Simulation summary

1. Cd3Zn2Sn [P4/mmm]: PBEsol (remark: doubtful) DOS within ~0.2 eV of EF 0.371 states/eV per atom
2. RhCu4Al5 [P4/mmm]: vdW-DF3-opt2 DOS within ~0.2 eV of EF 0.294 states/eV per atom
3. NbNiCu2 [No. 59]: N12 DOS within ~0.2 eV of EF 0.631 states/eV per atom
4. PdNi3Si4 [Amm2], +2% biaxial strain in the (100) plane, other dimensions held: r²SCAN DOS within ~0.2 eV of EF 0.274 states/eV per atom, energy relative to the unstrained structure 11.78 meV per atom, mean in-plane normal stress in the tension-positive convention 7.325 GPa
5. Ti5Pb [No. 65]: LDA DOS within ~0.2 eV of EF 1.304 states/eV per atom
6. CaLi2AlS4 [No. 121]: MS2 DOS within ~0.2 eV of EF 0.816 states/eV per atom
7. Ag7Pt [No. 225]: r²SCAN DOS within ~0.2 eV of EF 0.224 states/eV per atom
8. Nb2InB2 [No. 65]: HSE06 DOS within ~0.2 eV of EF 0.488 states/eV per atom, Hill shear modulus 88.47 GPa, VRH Young's modulus 224.7 GPa, Poisson's ratio from the Hill-averaged bulk and shear moduli 0.270, longitudinal acoustic velocity (polycrystalline average) 5.993 km s⁻¹, polycrystalline transverse sound velocity 3.365 km s⁻¹
9. FeIr2Rh [No. 119], under an applied pressure of 4 GPa: r²SCAN DOS within ~0.2 eV of EF 0.696 states/eV per atom, ⟨vF⟩ 4.052 10⁵ m/s, spin polarization ratio near the Fermi energy 7.61 %, largest local magnetic moment (spin contribution) 3.232 Bohr magnetons
10. Mn4Al3Ge [P4/mmm]: PBEsol+SOC DOS within ~0.2 eV of EF 0.896 states/eV per atom, largest local magnetic moment (spin contribution) 1.845 Bohr magnetons, maximum absolute m_orb over all atomic sites 0.048 Bohr magnetons
11. CdZr2N [No. 160]: HSE06 DOS within ~0.2 eV of EF 0.348 states/eV per atom, ⟨vF⟩ 5.056 10⁵ m/s
12. Nb2W3Mo4 [P-3m1], +1% biaxial strain in the (0001) plane: HSE06 DOS within ~0.2 eV of EF 0.325 states/eV per atom, energy relative to the unstrained structure 4.191 meV per atom, mean in-plane normal stress in the tension-positive convention 4.292 GPa
13. InGaSe2 [No. 166]: PBEsol DOS within ~0.2 eV of EF 0.408 states/eV per atom, ⟨vF⟩ 7.472 10⁵ m/s
14. BaCaNb2O6 [Fm-3m], at 7.5 GPa: HSE06 DOS within ~0.2 eV of EF 0.195 states/eV per atom
15. MgSc2Pd3 [P4/mmm], at 5 GPa: r²SCAN (remark: doubtful) DOS within ~0.2 eV of EF 0.446 states/eV per atom
16. orthorhombic osmium diboride [No. 59]: PBEsol DOS within ~0.2 eV of EF 0.205 states/eV per atom, direction-averaged ωp 4.561 eV, ρ0λ averaged over transport directions 15.20 10⁻¹⁶ Ω m²
17. W2GeC [No. 194]: HSE03 DOS within ~0.2 eV of EF 0.399 states/eV per atom, Hill shear modulus 88.74 GPa, VRH Young's modulus 238.9 GPa, elastic stiffness constant C11 349.5 GPa, elastic stiffness constant C12 183.9 GPa, elastic stiffness constant C13 227.4 GPa
18. TaNbGe [Fmmm], +1% uniaxial strain along [001]: r2SCAN+D3(BJ)+SOC DOS within ~0.2 eV of EF 0.573 states/eV per atom, energy relative to the unstrained structure 1.468 meV per atom, stress along the uniaxial loading direction (positive for tension) 2.717 GPa
19. LaPt [No. 194]: WC DOS within ~0.2 eV of EF 0.556 states/eV per atom, ⟨vF⟩ 5.355 10⁵ m/s
20. Ta2WIr [No. 225]: M06-SX DOS within ~0.2 eV of EF 0.482 states/eV per atom, ⟨vF⟩ 6.399 10⁵ m/s
21. SbO2At [No. 63]: PBEsol DOS within ~0.2 eV of EF 0.504 states/eV per atom
22. Ti3Sn [Pmmn], on the lattice of Ti3Al: LDA DOS within ~0.2 eV of EF 1.009 states/eV per atom
23. CaLa3 [No. 187], with the lattice vectors of CaY3: HSE12s DOS within ~0.2 eV of EF 1.321 states/eV per atom
24. TaRh2Al3 [No. 99], with the lattice vectors of TaAg2Al3: HSE06 (remark: doubtful: a control may not isolate what it is meant to, or may not be quite as described) DOS within ~0.2 eV of EF 0.348 states/eV per atom
25. Eu4MgSe2Te3 [No. 160]: PBEsol DOS within ~0.2 eV of EF 1.565 states/eV per atom, spin polarization ratio near the Fermi energy 95.82 %, largest local magnetic moment (spin contribution) 6.835 Bohr magnetons
26. Ir2MgGa [Fm-3m]: HSE06 DOS within ~0.2 eV of EF 0.193 states/eV per atom, ⟨vF⟩ 12.73 10⁵ m/s
27. W2RuPt [Cmmm]: LDA (VWN) DOS within ~0.2 eV of EF 0.587 states/eV per atom, ⟨vF⟩ 5.315 10⁵ m/s
28. Ca2La2Ir [No. 123]: vdW-DF-C09 DOS within ~0.2 eV of EF 0.789 states/eV per atom
29. TaVSi2 [No. 10]: r²SCAN (remark: doubtful: the average over energy may be far from the value at the Fermi level itself, and can even change the other way) DOS within ~0.2 eV of EF 0.578 states/eV per atom
30. ZrPtGe [No. 189]: PBEsol DOS within ~0.2 eV of EF 0.412 states/eV per atom, Hill shear modulus 55.02 GPa, VRH Young's modulus 150.1 GPa, elastic stiffness constant C11 234.1 GPa, elastic stiffness constant C12 174.8 GPa, elastic stiffness constant C13 144.7 GPa
31. AlSc4Zr [No. 123]: HSE12s DOS within ~0.2 eV of EF 0.974 states/eV per atom
32. RuPd3 [No. 221]: PBEsol+SOC DOS within ~0.2 eV of EF 1.543 states/eV per atom, ⟨vF⟩ 3.130 10⁵ m/s